Calculated properties

| formula | functional | remark | log10 of the rate constant of the forward reaction in s⁻¹ at 200 °C | log10 of the rate constant of the forward reaction in s⁻¹ at 300 °C | log10 of the rate constant of the forward reaction in s⁻¹ at 400 °C | lg(k<sub>rev</sub>/s⁻¹) at 300 °C, site-normalised, unit coverages |
|---|---|---|---|---|---|---|
| N(CH<sub>3</sub>)<sub>2</sub>(a) → CH<sub>3</sub>NCH<sub>2</sub>(a) + H(a) on the Mo(110) facet | harmonic transition-state theory on optB88-vdW//rev-vdW-DF2 | the same calculation in rev-vdW-DF2 missed its lab check on barriers | 5.9 | 7.1 | 8.0 | 0.2 |